Simulation summary

At the r2SCAN meta-GGA level, an O atom (bonded to 2 In, 1 Ga and 1 Zn; 3.34 Å from the defect) at an O vacancy (charge +2; the missing O was bonded to 1 Ga and 2 Zn; nearest metals Zn at 1.9 Å, Zn at 2.0 Å, Ga at 2.2 Å, Zn at 3.3 Å and Ga at 3.5 Å) in low-density amorphous structure of InGaZnO4 at 5.24 grams per cubic centimetre (remark: such values missed their lab check; a learned potential made the glass; the sign means little, as η is near 1) shows a quadrupole coupling C_Q of ¹⁷O of -2.04 MHz and a field-gradient asymmetry η of 0.92.